DFT results

amorphous InGaZnO4 with a low mass density of 5.53 g cm⁻³, Zn atom (bonded to 4 O at 1.94 to 2.04 Å) (the highest in coupling of 3 such), defect-free, quenched sample 1
functional: r2SCAN meta-GGA
remark: such values missed their lab check; a learned potential made the glass
quadrupole coupling C_Q of ⁶⁷Zn: 22.5 MHz
field-gradient asymmetry η: 0.75